Task: estimate the r²SCAN+U result for Ba3Bi3O8 in P-1.
Answer: bulk modulus B 74 GPa